Calculated properties

DFT (PBEsol) gives SrCaAlNbO6 (F-43m, cubic) an effective mass of electrons of 0.82 m_0.
DFT (PBEsol) predicts that Be2Cd3STe4 (R3m, rhombohedral) has an effective mass of electrons of 0.13 m_0.
TASK gives Lu2S2Te (P-3m1, trigonal) an effective mass of electrons of 0.42 m_0.
DFT (r2SCAN) gives ordered MgS0.8Se0.2 (R3m, rhombohedral) an effective mass of electrons of 0.26 m_0.
AK13 predicts that Cd3Zn4Se7 (R3m, rhombohedral) has an effective mass of electrons of 0.19 m_0.
DFT (r2SCAN) gives ordered GaP0.4As0.6 (Imm2, orthorhombic) an effective mass of electrons of 0.08 m_0.
DFT (r2SCAN) predicts that BaCa2S3 (Immm, orthorhombic) (remark: doubtful) has an effective mass of electrons of 0.43 m_0.
DFT (r2SCAN) predicts that ordered Mo0.5W0.5O3 (Cmm2, orthorhombic) (remark: doubtful) has an effective mass of electrons of 0.45 m_0.
vdW-DF3-opt1 predicts that KAl2NbO6 (C2/m, monoclinic) (remark: doubtful) has an effective mass of electrons of 1.84 m_0.
HSEsol gives InAl4P5 (R3m) an effective mass of electrons of 0.32 m_0.
DFT (r2SCAN) gives Fr2KTl3Cl6 (Amm2, orthorhombic) an effective mass of electrons of 0.55 m_0.
hybrid DFT (HSE06) predicts that ordered Sn0.5Si0.5O2 (C222_1, orthorhombic) has an effective mass of electrons of 0.53 m_0.